First-principles data

| compound | space group | case | theory | density of states within about 0.4 eV of the Fermi energy [states/eV per atom] |
|---|---|---|---|---|
| Ga3AsSb2 | P3m1 | - | PBE+D3(BJ) | 0.053 |
| Hf | Cmcm | point defect Zr(Hf), biaxial ε∥ = +0.75% on (10-10), 3.12% Zr | PBEsol | 0.907 |